Computed values

CuFeBr2I2 (P1, No. 1), +2% biaxial strain in the (010) plane; DFT-HSE06; longest distance from Br to its first shell of neighbours 2.507 Å; strain normal to the (010) plane -0.920 %